DFT results

Q: What does PBEsol on HSE06 geometries give for Zn on Si's site next to Zn on Si's site in diamond cubic Si (Fd-3m) (charge -1, spin 1/2, about C2h symmetry, nucleus: Si with 4 Si at 2.36 Å, 3.84 Å from the atom with the most spin, mean of 4 alike) (remark: probably depends on the cell's size)?
A: The atomic spin population (Voronoi partitioning) is 0.010 electrons.

Task: estimate the r²SCAN ΔSCF on r²SCAN+rVV10 geometries result for an N atom (in C8H24N4Ta; bonded to 2 C and Ta; one of 3 alike) of reacted Ta(NMe2)5 (split into C8H24N4Ta (on Mo and O) and C2H6N (on Mo)) on Mo(110) slab with a p(2×1) array of O adatoms in threefold-coordinated hollows (½ monolayer) (adsorbate coverage of 0.89 per nm²) (remark: not checked against measurements; other products may be lower; the hole is probably overscreened in this small cell).
Answer: N 1s binding energy shift relative to the average over inequivalent N atoms bonded to 2 C and Ta in gas-phase Ta(NMe2)5, with the work function of the adsorbate-free surface added 0.67 eV and final-state (screening) part of the N 1s shift (relative to N bonded to 2 C and Ta in gaseous Ta(NMe2)5, the mean over its unlike such atoms, after adding the adsorbate-free surface's work function) -1.76 eV

Q: What does rev-vdW-DF2 give for Zn(C2H5)* + H* → Zn* + C2H6* on the Cu(111) surface (remark: this method missed its lab check)?
A: The E_a relative to separately adsorbed reactants is 1.45 eV.

Q: What does RPBE give for Ru/TiN(100) (single adatom, bare surface) (unreacted adsorbed state) (remark: the same calculation in r2SCAN+rVV10 missed its lab check)?
A: The E_b = E_slab + E_atom − E_slab+atom is 3.14 eV.

Q: What does a collision-limit estimate on ωB97M(2)//PBE0-D3(BJ) give for the gas-phase reaction [Ag(NH2)]2 → 2 Ag(NH2) (remark: not checked against measurements)?
A: The log10 of an upper bound on the high-pressure rate constant in s⁻¹ at 200 °C is -3.7, the log10 of an upper bound on the high-pressure rate constant in s⁻¹ at 300 °C is 0.1 and the log10 of an upper bound on the high-pressure rate constant in s⁻¹ at 400 °C is 2.7.

Task: estimate the HSE06 on r²SCAN geometries result for an O atom (bonded to 1 In and 2 Zn; 1.56 Å from the defect) at interstitial H (charge -1; as a hydroxyl; nearest metals Ga at 2.4 Å, Ga at 2.5 Å, Zn at 2.5 Å, Zn at 2.7 Å and In at 2.9 Å) in low-density a-InGaZnO4 (ρ = 5.53 g/cm³) (remark: such values missed their lab check; a learned potential made the glass; metals trap two of the electrons, and in HSE06 such forms are almost never as stable as charge +1; includes a lasting rearrangement of the glass).
Answer: ¹⁷O quadrupolar coupling constant C_Q 3.43 MHz

Task: estimate the LAK + Landauer transport result for W substituting for Ru at the Σ5 (310)[001] symmetric tilt grain boundary in CsCl-type RuAl (3.55 solute atoms per nm²) (remark: the same calculation in r2SCAN missed its lab check on pure metals' clean boundaries; may not be converged).
Answer: solute-induced increase in specific grain boundary resistance 1.2 fΩ m², resistance–area product (RA) 3.77 fΩ m², 1 − T̄ (T̄ = mean electron transmission probability) 83.1 % and Landauer conductance per unit cross-sectional area 0.2202 ×10¹⁵ S/m²

Task: estimate the PBEsol on r²SCAN geometries result for the model's 43 O atoms bonded to four Hf in the monoclinic HfO2(001) in a stack of monoclinic HfO2(001) between TaC(001) electrodes (remark: atoms' shifts narrowly missed their lab check; one small model of the interface; the shift's zero is unsure by a few tenths of an eV).
Answer: average oxygen 1s binding-energy shift without final-state effects, measured from the mean line position in monoclinic HfO2(001) at a distance of 3 to 5.5 Å from the metal 0.33 eV, lowest initial-state O 1s XPS chemical shift, referenced to the average peak position in monoclinic HfO2(001) between 3 and 5.5 Å from the metal -0.12 eV and max ΔBE_initial(O 1s) vs. the m-HfO2(001) average at 3–5.5 Å from the metal 0.67 eV